First-principles data

Crystal; Symmetry; Case; Method; Remark; Result
tetragonal Pt3Ag2; No. 139; -; TASK; -; density of states within about 0.2 eV of the Fermi level 1.009 states/eV per atom
monoclinic Sc6Te3SeS2; No. 12; (010) surface plane, film thickness 11.6 Å; v2-sregTM; -; density of states within about 0.2 eV of the Fermi level 0.601 states/eV per atom
ZrTaC2; P4/nmm; (100) surface, 6.4 Å film; vdW-DF-cx; doubtful; density of states within about 0.2 eV of the Fermi level 0.511 states/eV per atom
tetragonal RhCu4Zn5; No. 123; (110) surface plane, film thickness 8.3 Å; r²SCAN; -; density of states within about 0.2 eV of the Fermi level 0.376 states/eV per atom
tetragonal TaIr; No. 141; (101) surface plane, film thickness 10.6 Å; r2SCAN+rVV10; -; density of states within about 0.2 eV of the Fermi level 0.750 states/eV per atom
Hf3ZrFe4; P4/mmm; -; WC; doubtful; density of states within about 0.2 eV of the Fermi level 0.474 states/eV per atom
triclinic Pt4Cu5Al; No. 2; (100) surface plane, film thickness 8.4 Å; HSEsol; -; density of states within about 0.2 eV of the Fermi level 0.244 states/eV per atom
YPd2Sb; -; (11-20) surface slab, ≈11-Å-thick layer with the outermost Pd substituted by Au, indices in the ordered crystal's lattice basis; PBEsol; -; density of states within about 0.2 eV of the Fermi level 0.570 states/eV per atom
IrCo2Ag; R-3m; (11-20) surface, 6.6 Å film; r²SCAN; -; "density of states within about 0.2 eV of the Fermi level 0.778 states/eV per atom; spin polarisation near the Fermi level -38.09 %; largest spin moment on one atom 2.139 μB"
rhombohedral ScPt3Ga3; No. 148; (10-11) surface plane, film thickness 11.0 Å; r2SCAN+rVV10; -; density of states within about 0.2 eV of the Fermi level 0.370 states/eV per atom
hexagonal CoPt2; No. 189; (10-10) surface plane, film thickness 18.9 Å; HSE06; -; "density of states within about 0.2 eV of the Fermi level 0.314 states/eV per atom; spin polarisation near the Fermi level -29.23 %; largest spin moment on one atom 2.506 μB"
tetragonal PtNi2Ga; No. 119; (100) surface plane, film thickness 7.5 Å; TASK; -; density of states within about 0.2 eV of the Fermi level 1.159 states/eV per atom